{"formula": "m-HfO₂", "case": "defect pair of W substituting for Hf and Mg substituting for Hf (W_Hf–Mg_Hf), charge +1, spin 1/2, about C1 symmetry, nucleus: Hf with 7 O at 2.03 to 2.21 Å, 2.17 Å from the atom with the most spin", "xc": "HSE06", "remark": "this charge is never the stable one; the isotropic part lacks core polarization", "isotropic ¹⁷⁷Hf hyperfine coupling a [MHz]": -18.7, "axial ¹⁷⁷Hf hyperfine coupling b (A∥ = a + 2b) [MHz]": -0.87}